| Compound | Symmetry | System | Method | Remark | Result |
|---|---|---|---|---|---|
| hexagonal ZrNbN2 | P-6m2 | (11-20) surface, 9.2 Å thin film | optB88-vdW | - | density of states within about 0.2 eV of the Fermi level 0.564 states/eV per atom |
| B1 NbC | - | (1 1 0) surface, 12.6 Å thin film | WC | - | density of states within about 0.2 eV of the Fermi level 0.443 states/eV per atom |
| orthorhombic AlCu | Pmmn | - | PBE+D4 | - | density of states within about 0.2 eV of the Fermi level 0.253 states/eV per atom; mean Fermi velocity 8.416 10⁵ m/s |
| tetragonal TiWNi2 | P4/mmm | (1 1 0) surface, 5.6 Å thin film | PBEsol | - | density of states within about 0.2 eV of the Fermi level 1.171 states/eV per atom; spin polarisation near the Fermi level 0.88 %; largest spin moment on one atom 0.423 μB |
| tetragonal ZrTiN2 | P4/mmm | (1 1 0) surface, 4.5 Å thin film | rVV10 | - | density of states within about 0.2 eV of the Fermi level 0.612 states/eV per atom |
| trigonal Rh3Si2 | P-3m1 | (0001) surface, 20.2 Å thin film | PBE | - | density of states within about 0.2 eV of the Fermi level 0.404 states/eV per atom |
| HfGe2 | - | (001) film, ~9 Å thick, outermost Hf replaced by Lu | LDA | - | density of states within about 0.2 eV of the Fermi level 0.474 states/eV per atom |
| MnP-type NiSi | Pnma | (001) surface, 11.1 Å film | PBEsol | - | density of states within about 0.2 eV of the Fermi level 0.379 states/eV per atom |
| rhombohedral CaGa2Sb2 | R-3m | (11-20) surface, 6.5 Å thin film | LDA | doubtful | density of states within about 0.2 eV of the Fermi level 0.183 states/eV per atom |
| orthorhombic WMo | Cmme | (0 1 0) surface, 8.9 Å thin film | r2SCAN | - | density of states within about 0.2 eV of the Fermi level 0.743 states/eV per atom |
| tetragonal SrPtGe3 | I4mm | - | PBEsol | - | density of states within about 0.2 eV of the Fermi level 0.325 states/eV per atom |
| rutile OsO2 | - | (0 0 1) surface, 9.6 Å thin film | PW91 | - | density of states within about 0.2 eV of the Fermi level 0.402 states/eV per atom |